Formula	Space group	System	Theory	Remark	Result
orthorhombic BaTiO₃	-	Cd_Ti defect, 25% Cd	GGA-PBEsol	doubtful	cell spin magnetic moment 0.126 μ_B; max. atomic spin moment ms 0.016 μ_B
Be₃ZnTe₄	P4̄3m, No. 215	Ga_Be defect, 1 in 12	r²SCAN	-	cell spin magnetic moment 1 μ_B; max. atomic spin moment ms 0.240 μ_B
Cu₂FeSiSe₄	Fmm2, No. 42	neutral Cu_Fe defect, 32-atom cell	vdW-DF2	doubtful: the moment doesn't fit the electron count, so bands are partly filled on this k-mesh	cell spin magnetic moment 3.288 μ_B; max. atomic spin moment ms 2.940 μ_B
ilmenite-type ZnGeO₃	-	Nb_Ge defect, 25% Nb	GAM	-	cell spin magnetic moment 0.919 μ_B; max. atomic spin moment ms 0.679 μ_B
La₂TaNbO₈	P2, No. 3	P_O defect (site 1 of 4), 6.25% P	GGA-PBEsol	-	cell spin magnetic moment 1 μ_B; max. atomic spin moment ms 0.289 μ_B
Ta₂VO₆	P4₂/mnm, No. 136	Ge_O defect (site 1 of 2), 1 in 24	r²SCAN	not the ground state	cell spin magnetic moment 12 μ_B; max. atomic spin moment ms 2.295 μ_B
Ga3AlP3Sb	Pmm2	neutral Ga-on-Sb antisite, 32-atom cell	HSE	doubtful	cell spin magnetic moment 0.000 μ_B
ZnFePO₅	P1̄, No. 2	neutral Feᵢ defect, 32-atom cell	r²SCAN	doubtful: the moment doesn't fit the electron count, so bands are partly filled on this k-mesh	cell spin magnetic moment 4.199 μ_B; max. atomic spin moment ms 3.765 μ_B
GaAl₅P₆	R3, No. 146	neutral v_Al defect (site 2 of 3), 48-atom cell	mBJ	-	cell spin magnetic moment 3 μ_B; max. atomic spin moment ms 0.315 μ_B
CuCrO₂	Cmcm, No. 63	neutral v_Cu defect, 32-atom cell	r²SCAN	doubtful: the moment doesn't fit the electron count, so bands are partly filled on this k-mesh	cell spin magnetic moment 0.751 μ_B; max. atomic spin moment ms 2.555 μ_B
Ca₂CrTaO₆	C2/m, No. 12	Ni_Cr defect, 1 in 4	r2SCAN+rVV10	not the ground state	cell spin magnetic moment 10 μ_B; max. atomic spin moment ms 2.383 μ_B
α-MoO₃	Pnma, No. 62	Pd_Mo defect, 12.5% Pd	rVV10	doubtful: the cell isn't fully relaxed	cell spin magnetic moment 2 μ_B; max. atomic spin moment ms 0.839 μ_B
RbMnO₂	P1̄, No. 2	neutral v_O defect (site 6 of 6), 24-atom cell	HSE	not the ground state; doubtful: a missing or small moment may come from starting with too little spin, or none	cell spin magnetic moment 24 μ_B; max. atomic spin moment ms 4.002 μ_B
Bi₂Se₃O₁₀	C2/c, No. 15	Ni_Se defect (3-fold site), 1 in 6	r²SCAN	-	cell spin magnetic moment 4 μ_B; max. atomic spin moment ms 1.920 μ_B
CuZn2WO6	P1	neutral O vacancy (site 1 of 6), 30-atom cell	r²SCAN	-	cell spin magnetic moment 1 μ_B; max. atomic spin moment ms 0.478 μ_B
Ba₂LaNbO₆	R3̄, No. 148	neutral Nb_Ba defect, 30-atom cell	r²SCAN	-	cell spin magnetic moment 1 μ_B; max. atomic spin moment ms 0.604 μ_B
CrAl7	Fm-3m	neutral N interstitial, 32-atom cell	rev-vdW-DF2	doubtful	cell spin magnetic moment 10.76 μ_B
MgZrO₃	R3̄, No. 148	Li_Mg defect, 1 in 8	r2SCAN+D3(BJ)-ATM	-	cell spin magnetic moment 1 μ_B; max. atomic spin moment ms 0.124 μ_B
hexagonal CrSi₂	-	Fe_Si defect, 1 in 18	r²SCAN	-	cell spin magnetic moment 6 μ_B; max. atomic spin moment ms 2.799 μ_B
tetragonal WO₃	P4/ncc, No. 130	Zn_W defect, 1 in 8	r2SCAN+rVV10	-	cell spin magnetic moment 3.961 μ_B; max. atomic spin moment ms 1.104 μ_B
cubic Mg₂Ge	-	Ga_Mg defect, 1 in 32	LDA	doubtful	cell spin magnetic moment 0.001 μ_B; max. atomic spin moment ms 0.000 μ_B
Cd₇Se₃Te₄	R3m, No. 160	Sb_Se defect (site 1 of 3), 1 in 9	AK13	doubtful	cell spin magnetic moment 1 μ_B
Hg₃SeTe₂	P3m1, No. 156	neutral Hg_Se defect (site 2 of 2), 36-atom cell	HSE	doubtful	cell spin magnetic moment 0.000 μ_B
In3Al4As7	Cm	O substituting for As (site 1 of 7), 1 in 21	r²SCAN	doubtful: the moment doesn't fit the electron count, so bands are partly filled on this k-mesh	cell spin magnetic moment 0.875 μ_B; max. atomic spin moment ms 0.179 μ_B